Computed values

When In3Al2GaP5As in P1 is calculated with LDA (remark: doubtful: it includes the strain energy of another functional's geometry), the mixing energy relative to In$_{3}$Ga$_{3}$P$_{5}$As and In$_{3}$Al$_{3}$P$_{5}$As in the Cm structure is 1.160 meV atom⁻¹.